DFT results

[PBEsol on r2SCAN geometries] La_Ta substitutional defect in amorphous Ta50Si20N30, mean over sites (remark: not checked against measurements; a learned potential made the glass): substitution energy (against bulk La and bulk Ta) = 0.77 eV
[transition-state theory on r2SCAN+rVV10] bare tungsten(110), reaction Ta(NtBu)(NMe2)3 → C10H26N4Ta* + H* (by C-H scission; Ta(NtBu)(NMe2)3 = (tert-butylimido)tris(dimethylamido)tantalum), 1.13 nm² cell, gas at 10 Pa (remark: this method missed its lab check on sticking probabilities; with estimated vibrations): Arrhenius activation energy of the reaction from the adsorbed state (250 °C) = 0.40 eV, log10 of the prefactor of the reaction from the adsorbed state in s⁻¹ (250 °C) = 13.4, log10 of the rate constant of the reaction from the adsorbed state in s⁻¹ (250 °C) = 9.5, log10 of the reverse rate constant in s⁻¹ (250 °C) = -4.7, log10 of the reaction probability per collision (250 °C) = 0.0
[transition-state theory on HSE06-D3(BJ)//r2SCAN+rVV10] a-SiO2 with a surface OH coverage of 4.1 per nm², reaction O-H* + SiH3(nBu) → O-SiH2(nBu)* + H2 (SiH3(nBu) = butylsilane), 1.45 nm² cell, gas at 10 Pa (remark: r2SCAN+rVV10 missed its lab check on sticking probabilities; one patch of a glass that a learned potential made; the slab has a lower form): log10 of the net rate per site in s⁻¹, ignoring competing reactions (150 °C) = -10.4, log10 of the net rate per site in s⁻¹, ignoring competing reactions (250 °C) = -8.8, log10 of the net rate per site in s⁻¹, ignoring competing reactions (350 °C) = -7.7, log10 of the net rate per site in s⁻¹, ignoring competing reactions (450 °C) = -6.9
[ωB97M-V//PBE0-D3(BJ)] the gas-phase reaction TiH(NEt2)3 → Ti(NEt2)2 + HNEt2 (remark: not checked against measurements; the saddle lies below the separated products; the program warned about an electronic state; the products need a change of spin): activation enthalpy at 298 K (one step) = 202.4 kJ/mol, Gibbs energy of activation at 298 K and 1 bar (one step) = 200 kJ/mol, Gibbs energy of activation at 500 K and 1 bar (one step) = 199 kJ/mol, Gibbs energy of activation at 700 K and 1 bar (one step) = 198 kJ/mol
[rev-vdW-DF2] reaction Al(CH3)3* → Al(CH3)2* + CH3* on Al/Ni-terminated NiAl(110) precovered with 8.5 CO per nm², 0.94 nm² cell (remark: this method missed its lab check on clean surfaces' barriers; it may split as it lands; the barrier may be far too high, as the top wasn't joined to the reactant; no saddle, as the path falls straight to the products): energy of the proposed path's top above the adsorbed reactant = 0.29 eV
[r2SCAN-D4//ωB97X-D3(BJ)] gaseous RhCp(CO)(SMe2), name: carbonyl(cyclopentadienyl)(dimethyl sulfide)rhodium (remark: not checked against measurements): vertical ionization energy = 6.56 eV, adiabatic ionization energy = 6.38 eV, adiabatic electron affinity = 0.13 eV, anion vertical detachment energy = 0.85 eV
[DFT-r2SCAN] wurtzite-type Al0.75Sc0.25N with lanthanum substituted on 8.33% of the cation sites, (0001) film at -3% biaxial strain, one quasi-random Al32Sc12La4N48 cell, single domain (remark: not checked against measurements): piezoelectric constant e33 = 1.62 C/m², piezoelectric constant e31 = -0.74 C/m², piezoelectric constant e15 = -0.65 C/m², piezoelectric constant e31,f of a clamped film = -1.45 C/m²
[rev-vdW-DF2] SiH4 adsorbed on Ru(0001) precovered with 1.9 acac per nm², 1.59 nm² cell, acac: acetylacetonate (remark: this method missed its lab check on clean surfaces; an adsorbed state may be short-lived; it may split as it lands): adsorption energy (negative if bound) = -0.80 eV
[r2SCAN+rVV10 with PBEsol's Born charges and ε∞] perovskite BaSnO3, (111) film at 0% biaxial strain, space group Pm-3m, pseudocubic axes a ≤ b ≤ c, single domain at 0 K and fixed strain (remark: not checked against measurements): permittivity between fields of ±1 MV/cm (normal to the film) = 18.4, polarization induced by 1 MV/cm (normal to the film) = 1.54 μC/cm², energy density stored at 1 MV/cm (normal to the film) = 0.77 J/cm³
[LAK on r2SCAN geometries] a-In–Ga–Zn–O with cation ratio In:Ga:Zn = 1:1:2, Zn atom (bonded to 4 O; 3.79 Å from the defect) at interstitial H (charge +1; as a hydroxyl; nearest metals Zn at 2.6 Å, In at 2.6 Å, In at 2.8 Å, Zn at 2.8 Å and Ga at 3.0 Å) (remark: such values missed their lab check; a learned potential made the glass): quadrupole coupling C_Q of ⁶⁷Zn = -9.9 MHz
[HSE06 on r2SCAN+rVV10 geometries] wurtzite-type AlN with lanthanum on 16.7% of the cation sites, segregated to every second (0001) plane, stress-free, Al40La8N48 cell, lowest unconstrained path found for polarization reversal in 48 formula units (remark: not checked against measurements): switching barrier = 55.8 meV per formula unit
[DFT-PBEsol] Cl segregant at the Ti-terminated Rh(111)/TiN(111) coincidence interface, one solute atom per 1.00 nm², matched at 16:13 surface cells, rotated by 13.9°, TiN strained by -0.4% and -0.4% (remark: the same calculation in r2SCAN missed its lab check; an idealized interface, with no sites tried inside the TiN; the conductor would break within itself first): Rice-Wang change in the work of separation per solute atom (negative if embrittling) (solute on the TiN fracture surface) = -5.65 eV
[r2SCAN ΔSCF] 4H-silicon carbide (#186), C vacancy neighboring a P atom occupying a Si lattice site (V_C–P_Si), 4H polytype, charge +1, on the C site with 4 Si at 1.88 to 1.90 Å and the Si site with 4 C at 1.89 to 1.90 Å, atom: Si with 3 C at 1.86 to 1.88 Å, 1.9 Å from the defect (remark: such values missed their lab check; the frozen core may make Si's shifts 10 to 20% too large): core-level Si 2p binding-energy shift (relative to the same site in the perfect crystal) = 0.26 eV, core-level Si 2p binding-energy shift (relative to the mean over Si's sites in the perfect crystal) = 0.24 eV, initial-state part of the Si 2p shift (relative to the same site in the perfect crystal) = 0.91 eV, final-state (screening) part of the Si 2p shift (relative to the same site in the perfect crystal) = -0.65 eV
[transition-state theory on ωB97M-V//r2SCAN+rVV10] a-Al2O3 with a surface OH coverage of 7.2 per nm², pinacolborane adsorbed, 1.11 nm² cell (remark: not checked against measurements; includes a surface proton's move; one patch of a glass that a learned potential made; the slab has a lower form): Arrhenius activation energy of molecular desorption (250 °C) = 1.27 eV, log10 of the rate constant of molecular desorption in s⁻¹ (150 °C) = 3.3, log10 of the rate constant of molecular desorption in s⁻¹ (250 °C) = 6.2, log10 of the rate constant of molecular desorption in s⁻¹ (350 °C) = 8.2, log10 of the rate constant of molecular desorption in s⁻¹ (450 °C) = 9.6
[r2SCAN+rVV10 with HSE06 band edges + a hydrogenic model with r2SCAN's band mass] tetragonal tin monoxide, P in an interstitial position (P_i), in the growth that favours it most, with chemical potentials relative to the elements of -1.46 eV for P (remark: an unsure finite-size correction; a lower state may be missing; not checked against measurements): formation energy with Fermi level at valence band top (charge 0) = 3.83 eV
[HISS] O_i defect in amorphous In-Ga-Zn oxide, cation ratio In:Ga:Zn = 1:3:2, at a site where it rests at charge 0 as a peroxide ion, with O bonded to Ga at 1.92 Å, Zn at 2.12 Å, and O bonded to Ga at 1.89 Å, Zn at 2.00 Å (remark: a learned potential made the glass; not checked against measurements, and a related check on crystals missed; one site in one model): transition level below conduction band (0/-2) = 1.48 eV, transition level above valence band (0/-2) = 2.29 eV